crystal; space group; theory; V/N [Å^3/atom]
Y6AlGaSe4; C2/m; LDA; 23.1